The reaction Si-Si + HBr → Si-Br + H-Si of one molecule with one Si-Si bond in SiOₓ glass (x = 1.75, simulated as Si₄₀O₇₀) (single site chosen for a low-energy TS: bond length 2.32 Å, Si under attack bound to 3 O and 1 Si, departing Si bound to 3 O and 1 Si with angles of 104°, 114° and 115° to that bond) was studied in r2SCAN on r2SCAN+rVV10 geometries (remark: not checked against measurements; the glass is a bond-switching model), where its ΔE(free molecule + empty glass → pre-reaction complex) equals -0.10 eV.
Within HSE06 on r2SCAN geometries, an In atom (bonded to 5 O; to 6 O without the defect; 2.61 Å from the defect) at two interstitial H from a split H2 (charge 0; as one H on metal and a hydroxyl; the metals nearest to either H are Zn at 1.8 Å, In at 2.0 Å, Zn at 2.5 Å, In at 2.6 Å and In at 2.6 Å) in amorphous In-Zn oxide (In:Zn = 2:1) (remark: such values missed their lab check, which had only other elements; a learned potential made the glass) is found to have an indium-115 quadrupolar coupling C_Q of 231 MHz.
An In atom (neighbours O at 2.10, 2.20, 2.25 and 2.27 Å; H at 1.78 Å; nearest metal Zn at 2.95 Å; 1.78 Å from the defect) at an O vacancy holding one H (charge -1; as H on metal; the missing O was bonded to 1 In, 1 Ga and 2 Zn; nearest metals Zn at 1.5 Å, Ga at 1.7 Å, Zn at 2.0 Å, In at 2.6 Å and Ga at 3.5 Å) in amorphous phase of In-Ga-Zn-O with 1:3:6 cation stoichiometry was studied in LAK on r2SCAN geometries (remark: such values missed their lab check, which had only other elements; a learned potential made the glass; metals trap two of the electrons, and in HSE06 such forms are almost never as stable as charge +1), where its indium-115 quadrupolar coupling C_Q equals -348 MHz and its asymmetry parameter η of the electric field gradient tensor equals 0.45.
Within CCSD(T)//ωB97X-D3(BJ), the gas-phase protolysis WCl4F2 + HF → WCl3F3 + HCl (remark: the same calculation in ωB97M-V missed its lab check on activation energies; its basis overbinds saddles with such heavy atoms, so the barrier is probably too low) is found to have an activation enthalpy at 298 K relative to the separated reactants on the singlet surface of 69.9 kJ mol⁻¹.